Calculations on the Ti6RuFe(100) surface in I4/mmm, tetragonal (6.3 Å thick) with GGA-PBEsol yield a density of states N(E) averaged over approximately EF ± 0.2 eV of 1.125 states/eV per atom.
Calculations on Sr2Ag2In in C2/c, monoclinic with MS-B86bl yield a density of states N(E) averaged over approximately EF ± 0.2 eV of 0.612 states/eV per atom.
Calculations on Mn at the vanadium position (12-fold site) in V3Mo3B4 in C2, monoclinic (1-in-9 replacement) with MACE-MPA-0 (machine-learned potential) yield a ΔE_sub of 0.42 eV.
With GGA-PBEsol, we obtain for the (100) surface of RuRh3 in I4/mmm (7.5 Å film) a work function φ of 5.21 eV.
Calculations on a neutral Cu-site vacancy (site 1 of 2) in Cu3VS2Te2 in Cmm2, orthorhombic (pure-element reservoirs, 32-atom supercell) with r2SCAN+D3(BJ) yield an E_form of 0.98 eV.
Calculations on Rb3K3Pd3SiC5 in P31m, trigonal (dopants on nearby sites) with HSE06 yield a calculated maximum bandgap in the neighbourhood of the Fermi energy of 1.672 eV, a calculated energy separation between the highest filled and lowest empty states of 1.672 eV and an energy of the pair relative to the two isolated defects of -0.992 eV.
Calculations on Sn at the Al position in Ba2Mg3Al in R-3m, rhombohedral (1-in-4 replacement) with r²SCAN yield a ΔE_sub of -1.27 eV.
Calculations on VMo4Ir5 in P4/mmm, tetragonal with GGA-PBEsol yield a lowest zone-center optical phonon frequency (negative if imaginary) of 57.21 cm^-1.
With HSE06, we obtain for the NbMo2(001) surface in I4/mmm, tetragonal (4.8 Å thick) a density of states N(E) averaged over approximately EF ± 0.2 eV of 1.416 states/eV per atom.
With GGA-PBEsol, we obtain for a neutral interstitial He atom in Pd4CuGaAs in P4/mmm, tetragonal (28-atom simulation cell) a density of states N(E) averaged over approximately EF ± 0.4 eV of 0.381 states/eV per atom.
With r²SCAN, we obtain for the (010) surface of HfTi2N2 in Immm (8.2 Å film) a work function φ of 3.07 eV.
Calculations on the Al6PAs5(100) surface in C2, monoclinic (17.9 Å thick) with r2SCAN+D3(BJ) (remark: doubtful: it includes the strain energy of another functional's geometry) yield a specific surface energy of 1.01 J/m².
Calculations on Bi at the Te position (next to 4 Ag and 2 Sb) in Ag3SbTe4 in C2/m, monoclinic (1-in-12 replacement) with r²SCAN yield an a of 11.78 Å, a unit cell dimension b of 8.447 Å, a length of lattice vector c of 4.350 Å, an average of the 6 shortest interatomic distances from the doping site of 3.042 Å and a ΔV_atom/V_atom of 0.512 %.
Calculations on the Ba2PbF6(100) surface in Immm, orthorhombic (8.6 Å thick) with HSE06 yield a specific surface energy of 0.36 J/m².
With MS-B86bl, we obtain for a neutral Te-site vacancy in LaYSbTe in R3m, rhombohedral (28-atom simulation cell) a density of states N(E) averaged over approximately EF ± 0.4 eV of 0.456 states/eV per atom.
Calculations on a neutral Rh vacancy in BaRh2Zn2 in I4/mmm (25-atom cell) with r²SCAN yield a density of states N(E) averaged over approximately EF ± 0.4 eV of 0.384 states/eV per atom.
Calculations on Zn3SSe2 in I-4m2 with HSE06 yield a calculated smallest direct gap of 2.555 eV.
Calculations on a neutral As-on-In antisite (next to 2 As and 2 Sb) in In2Al5AsSb6 in Imm2 (28-atom cell, from the pure elements) with LDA (remark: doubtful: it includes the strain energy of another functional's geometry) yield an E_form of 1.44 eV.
Calculations on Sr at the K position in KTlCl2 in P4/mmm, tetragonal (1-in-8 replacement) with HSE06 (remark: doubtful: it includes the strain energy of another functional's geometry) yield a ΔE_sub of 0.10 eV.
Calculations on Mn4Ir2Rh4Pt2Al3Ga in Fmm2 with r²SCAN (remark: doubtful: it includes the strain energy of another functional's geometry) yield a formation energy from the elements of -0.81 eV atom⁻¹.
Calculations on Rb2SrSn2Se4 in C2/m, monoclinic with rev-vdW-DF2 yield a CBM effective mass of 0.30 m0.
Calculations on La6Ru2Zn in C2/m, monoclinic with MACE-MPA-0 (machine-learned potential) yield a lowest zone-center optical phonon frequency (negative if imaginary) of 18.82 cm^-1.
With GGA-PBEsol, we obtain for the (001) surface of LaGaSe2 in Cmcm (8.4 Å film) a calculated bandgap of 0.00 eV.
Calculations on the SrRhZnIn(11-20) surface in R3m, rhombohedral (8.8 Å thick) with GGA-PBEsol yield a specific surface energy of 0.93 J/m².